According to MACE-MPA-0 (machine-learned potential), TiZrCaSrO6 (space group No. 82) (remark: doubtful: the cell and its end members may not have kept one structure) has an energy of mixing from Sr2ZrTiO6 and Ca2ZrTiO6 in the I4/m structure of 1.055 meV/atom.